Calculations on a Cl atom (bonded to Cl, and to Hf of the surface) of intact adsorbed Cl2 on fluorinated monoclinic HfO2(001), with 7.6 bridging F per nm² (coverage 0.95 per nm²) with PBEsol ΔSCF on r²SCAN+rVV10 geometries (remark: not checked against measurements; one of several forms of this termination; the surface is metastable, as it has a lower form; less sure, as electrons probably drifted into a level that the hole pulls down) yield a ΔBE(Cl 2p3/2) vs. Cl bonded to Cl in Cl2(g) of -1.14 eV.